DFT results

At the r²SCAN level, one impact of a neutral 15 eV Ar atom on F/W(110) with 14.2 F per nm² added to the bare surface (normal incidence, aimed 0.1 Å from the highest atom (F), path passing 0.08 Å from F 1.6 Å above the top and 1.37 Å from W at the top, slab at 0 K, at peak force on the projectile) (remark: not checked against measurements; one trajectory, not a mean) shows a relative potential energy (reference: substrate at rest, projectile far from the surface) of 6.45 eV.
At the PBEsol on r²SCAN geometries level, one impact of a neutral 5 eV H atom on bare MgO(100) (incident along the normal, on a line that passes 1.09 Å from O at the top and 1.11 Å from Mg at the top, slab at 0 K, at the moment of the greatest force on the projectile) (remark: not checked against measurements; one trajectory, not a mean) shows a relative potential energy (reference: substrate at rest, projectile far from the surface) of 3.00 eV.
At the r²SCAN level, one impact of a neutral 5 eV O atom on WSe2 (monolayer) (normal incidence, impact line 0.51 Å from a top Se atom and 1.48 Å from a W atom 1.7 Å below the top, slab at 0 K, at peak force on the projectile) (remark: not checked against measurements; one trajectory, not a mean) shows a relative potential energy (reference: substrate at rest, projectile far from the surface) of 3.64 eV.
At the r²SCAN level, one impact of a neutral 35 eV Ar atom on free monolayer of h-BN (incident along the normal, aimed at a point 0.1 Å from the middle of the widest gap between the top atoms, on a line that passes 1.35 Å from N at the top and 1.38 Å from B at the top, slab at 0 K, at the moment of the greatest force on the projectile) (remark: not checked against measurements; one trajectory, not a mean) shows a relative potential energy (reference: substrate at rest, projectile far from the surface) of 16.32 eV.
At the r²SCAN level, one impact of a neutral 50 eV Ar atom on pristine (100) facet of TiN (incident at 75° from the normal, on a line that passes 1.63 Å from N at the top and 1.45 Å from Ti 0.2 Å below the top, slab at 0 K, at the moment of the greatest force on the projectile) (remark: not checked against measurements; one trajectory, not a mean) shows a relative potential energy (reference: substrate at rest, projectile far from the surface) of 3.57 eV.
According to RPBE on r²SCAN geometries, one impact of a neutral 35 eV Ar atom on bare amorphous Al2O3 (incident along the normal, aimed at a point 0.1 Å from the middle of the widest gap between the top atoms, on a line that passes 0.60 Å from O 1.6 Å below the top and 1.78 Å from Al 1.7 Å below the top, slab at 0 K, at the moment of the greatest force on the projectile) (remark: not checked against measurements; one trajectory, not a mean; a learned potential made the glass) has a relative potential energy (reference: substrate at rest, projectile far from the surface) of 11.35 eV.
According to PBEsol on r²SCAN geometries, one impact of a neutral 25 eV Ar atom on hydroxylated monoclinic HfO2(-111), with 2.3 terminal OH, 2.3 bridging OH and 2.3 H2O per nm² (incident along the surface normal, on a trajectory passing 1.16 Å from the H atom 0.2 Å above the top and 1.18 Å from the O atom 0.3 Å below the top, substrate at 0 K, at the moment of maximum force on the projectile) (remark: not checked against measurements; one trajectory, not a mean) has a relative potential energy (reference: substrate at rest, projectile far from the surface) of 15.39 eV.